First-principles data

Calculations on Be₂PAt [I4̄2d] with PET-MAD-S 1.6+D3(BJ) (machine-learned potential) (remark: without LO-TO splitting) yield a highest Γ-point phonon frequency of 672 cm^-1.